Computed values

Ba2Sr2Se3Te (Pmmm, #47)
functional: MACE-MPA-0 (machine-learned potential)
bulk modulus: 39 GPa

AlNbC2(11-20) surface (R-3m, #166), 9.3 Å film
functional: HSE06 hybrid DFT
work function: 4.3 eV

NbMnFeAl (F-43m), (110) surface, 10.4 Å film
functional: r2SCAN meta-GGA
remark: doubtful
work function: 4.5 eV

Co3CuAl4 (P2/m, #10)
functional: MS-PBEl
density of states within about 0.4 eV of the Fermi level: 0.451 states/eV per atom

Pd8Te (I4/mmm)
functional: HISS
density of states within about 0.2 eV of the Fermi level: 0.529 states/eV per atom

MnPt3Cu (Cmcm, #63)
functional: HSE12s
remark: not the ground state
net moment: 1.0 μB per atom

Mg2Ga2Al3(110) surface (C2/m, #12), 11.2 Å film
functional: r2SCAN+D4
remark: doubtful
density of states within about 0.2 eV of the Fermi level: 0.312 states/eV per atom

Ag4Cu(110) surface (C2/c, #15), 8.7 Å film
functional: r2SCAN meta-GGA
surface energy: 1.1 J/m²